Computed values

Task: estimate the HSE06 result for an As vacancy near the interface of Al2O3 on cation-terminated In0.5Ga0.5As(001) (7.9 Å into the In0.5Ga0.5As from interface 2, the lower cation-terminated (001) face of In0.5Ga0.5As against Al2O3, at a site bonded to 2 Ga + 2 In) (remark: one site in one model; one charge is only metastable; this method missed its lab check; includes rebonding).
Answer: vertical transition level relative to the valence band maximum of In$_{0.5}$Ga$_{0.5}$As, q = +2 → +1 0.15 eV, reorganisation energy released in charge state +1 after vertical charge transition from +2 0.74 eV and mass-weighted structural difference between the equilibrium geometries in charge states +2 and +1 8.8 amu^½ Å